Simulation summary

- NiMg(110) surface [#221], 10.6 Å thin film: SevenNet-l3i5 (machine-learned potential) surface energy 1.04 J/m²
- CdSb<sub>4</sub>(001) surface [#14], 9.1 Å thin film: PBE surface energy 0.28 J/m²
- rock-salt hafnium nitride(001) surface [#225], 4.5 Å thin film: PBE surface energy 1.49 J/m²
- t-tellurium(0001) surface, 11.9 Å thin film: PBEsol surface energy 0.33 J/m²
- PtS-type platinum(II) oxide(101) surface, 5.3 Å thin film: PBEsol surface energy 0.87 J/m²
- MoGe(10-10) surface [#191], 6.2 Å thin film: PBE surface energy 1.77 J/m²
- Sr2HfZrN4 [C2/m], (010) surface, 6.7 Å film: PBEsol surface energy 1.47 J/m²
- Fe<sub>2</sub>Co<sub>3</sub>(001) surface [#139], 14.2 Å thin film: PET-OMat-S (machine-learned potential) surface energy 2.55 J/m²
- MoFe2B4 [Immm], (001) surface, 12.5 Å film: PBEsol surface energy 2.77 J/m²
- GeNiSi(110) surface [#216], 4.0 Å thin film: AM05 (remark: doubtful: it includes the strain energy of another functional's geometry) surface energy 1.25 J/m²
- HfTi<sub>2</sub>C<sub>3</sub>(10-10) surface [#164], 5.5 Å thin film: revPBE (remark: doubtful: it includes the strain energy of another functional's geometry) surface energy 3.92 J/m²
- In<sub>2</sub>PAs(110) surface [#122], 12.9 Å thin film: PET-OMat-S+D3(BJ) (machine-learned potential) surface energy 0.72 J/m²